DFT results

crystal  space group  theory  result
ThAl2  P6/mmm, hexagonal  BLYP  density of states within about 0.2 eV of the Fermi level 0.253 states/eV per atom; mean Fermi velocity 4.011 10⁵ m/s
Al7InGa2As4Sb6  Pm  PET-MAD-S 1.6 (machine-learned potential)  bulk modulus 56 GPa